Simulation summary

1. Hf₂CSb (P6₃/mmc, #194), (112̄0) slab, 6.8 Å film: rev-vdW-DF2 density of states within about 0.2 eV of the Fermi energy 0.505 states/eV per atom
2. MoHfSi₄ (P4/mmm, #123), (110) slab, 6.8 Å film: PBEsol density of states within about 0.2 eV of the Fermi energy 0.656 states/eV per atom
3. Ni₂PtCo₃, thin film exposing the (100) face, about 11 Å thick (on the ordered crystal's own axes): PBEsol density of states within about 0.2 eV of the Fermi energy 1.175 states/eV per atom, electron spin polarization in an energy window around E_F -68.48 %, maximum spin magnetic moment on a single atom 1.921 μB
4. IrCo2Ni (P-6m2), (11-20) surface, 3.9 Å film: LDA density of states within about 0.2 eV of the Fermi energy 1.782 states/eV per atom, electron spin polarization in an energy window around E_F -42.80 %, maximum spin magnetic moment on a single atom 1.938 μB
5. Ni₄Co (I4/m, #87): PBEsol density of states within about 0.2 eV of the Fermi energy 1.313 states/eV per atom, electron spin polarization in an energy window around E_F -73.82 %, maximum spin magnetic moment on a single atom 1.746 μB
6. 2H-VSe2 (P63/mmc), sheet, 2 layers: LDA (VWN) density of states within about 0.2 eV of the Fermi energy 0.427 states/eV per atom, electron spin polarization in an energy window around E_F -29.28 %, maximum spin magnetic moment on a single atom 0.853 μB
7. PtCoSr₂O₆ (I4/m, #87), (100) slab, 7.9 Å film: PBEsol density of states within about 0.2 eV of the Fermi energy 0.591 states/eV per atom, electron spin polarization in an energy window around E_F -36.22 %, maximum spin magnetic moment on a single atom 1.944 μB
8. CoRhMgSi (F4̄3m, #216): LDA density of states within about 0.2 eV of the Fermi energy 0.464 states/eV per atom, avg. Fermi velocity v_F 3.358 10⁵ m/s
9. Ga₃NAsSb (Imm2, #44), (100) slab, 5.6 Å film: LDA density of states within about 0.2 eV of the Fermi energy 0.232 states/eV per atom
10. Ni₂Cr (I4/mmm, #139), (001) slab, 21.3 Å film: r2SCAN density of states within about 0.2 eV of the Fermi energy 1.155 states/eV per atom
11. Pd₃Pt₃Mo, thin film exposing the (0001) face, about 9 Å thick (on the ordered crystal's own axes): r2SCAN density of states within about 0.2 eV of the Fermi energy 0.809 states/eV per atom
12. NiAuIn2 (P-3m1), (10-10) surface, 10.8 Å film: HSE06 density of states within about 0.2 eV of the Fermi energy 0.377 states/eV per atom
13. Ta2Nb5, (0001) film, about 13 Å thick ({111} on the underlying cubic axes), with Mo for the outermost Ta: HSE06 density of states within about 0.2 eV of the Fermi energy 1.017 states/eV per atom
14. InScO (R3̄m, #166): PBEsol density of states within about 0.2 eV of the Fermi energy 0.349 states/eV per atom
15. Al₄RhIr₃ (I4/mmm, #139), (100) slab, 10.6 Å film: SCAN+rVV10 (remark: doubtful) density of states within about 0.2 eV of the Fermi energy 0.292 states/eV per atom
16. ordered Hf₀.₂₅Zr₀.₅Ti₀.₂₅N (P3m1, #156), (112̄0) slab, 7.7 Å film: MS1 density of states within about 0.2 eV of the Fermi energy 0.505 states/eV per atom
17. IrMgP (P2₁/c, #14), (010) slab, 7.7 Å film: HSE06 density of states within about 0.2 eV of the Fermi energy 0.295 states/eV per atom
18. Sc2Ag2C, (11-20) film, about 10 Å thick (on the ordered crystal's own axes): r2SCAN density of states within about 0.2 eV of the Fermi energy 0.467 states/eV per atom
19. ScRu3Sn2 (P-3m1), (10-10) surface, 7.8 Å film: HSE06 density of states within about 0.2 eV of the Fermi energy 0.420 states/eV per atom
20. Zr4NiGa (I422), (100) surface, 6.7 Å film: optB88-vdW density of states within about 0.2 eV of the Fermi energy 1.037 states/eV per atom
21. MoAlSb, (100) film, about 9 Å thick, with Tl for the outermost Al: HSE06 density of states within about 0.2 eV of the Fermi energy 0.310 states/eV per atom
22. Sc4NiCu3 (P4/mmm), (110) surface, 11.2 Å film: HISS density of states within about 0.2 eV of the Fermi energy 0.579 states/eV per atom
23. Pt₄Fe₃Ti₂ (C2/m, #12): PBEsol+SOC density of states within about 0.2 eV of the Fermi energy 0.829 states/eV per atom, maximum spin magnetic moment on a single atom 2.556 μB, largest magnitude of the atomic orbital moment μ_L 0.072 μB
24. In₆Ti₅ (Immm, #71), (001) slab, 13.2 Å film: PBEsol density of states within about 0.2 eV of the Fermi energy 1.117 states/eV per atom